monoclinic Pt2Si2S3O3 (Cm, No. 8) was studied in r²SCAN+rVV10, where its mass per unit volume equals 5.989 g/cm³, its mean nearest-neighbour (NN) spacing equals 1.896 Å, its a-axis length equals 12.51 Å, its unit-cell parameter b equals 3.165 Å, its length of lattice vector c equals 8.719 Å and its conventional unit cell angle β equals 108.5 degrees.

orthorhombic GdMoN3 (Cmcm, No. 63) was studied in mBEEF, where its maximum local spin moment equals 6.820 μB.

monoclinic Cu2HgIn2S5 (Cm, No. 8) was studied in BEEF-vdW, where its formation energy per atom equals -0.4 eV/atom.

Within GGA-PBEsol, rhombohedral B4NP2As (R3m, No. 160) (remark: without LO-TO splitting) is found to have a highest Γ-point phonon frequency of 976 cm⁻¹.

Within BLYP+D3(BJ), CClF3 (Cmc21) (at 8 GPa) (remark: without LO-TO splitting) is found to have a highest Γ-point phonon frequency of 1090 cm⁻¹.

Within r²SCAN, tetragonal CaCu2SiAs (I4mm, No. 107) (with the lattice vectors of CaPd2SiAs) is found to have a ρ_0 × λ (∥ c) of 21.72 10⁻¹⁶ Ω m².

Within MACE-MPA-0+D3(BJ) (machine-learned potential), Ge3Ga3Sb3SeS2 (P31m) (+2% uniaxial strain along [11-20]) (remark: without LO-TO splitting) is found to have a highest Γ-point phonon frequency of 239 cm⁻¹.

Within HSE, trigonal ordered Sn0.5Ge0.5 (P-3m1, No. 164) (under 2 GPa) is found to have a volume of 28 Å³ per atom.

tetragonal ordered Sr0.25Ca0.75S (P4/mmm, No. 123) (ε_[110] = -1.5%, uniaxial) was studied in DD-r²SCANH, where its calculated lowest direct bandgap equals 4.145 eV.

TiOsIrIn (F-43m) was studied in mBEEF, where its density of states within about 0.2 eV of the Fermi energy equals 0.222 states/eV per atom and its average band velocity magnitude at E_F equals 1.754 10⁵ m/s.

tetragonal NiMgGe (P4/nmm, No. 129) was studied in r²SCAN, where its formation energy per atom equals -0.3 eV/atom.

orthorhombic ordered Cs0.5Rb0.5K0.5Na0.5S (Pmm2, No. 25) was studied in LDA, where its calculated bandgap equals 2.2 eV.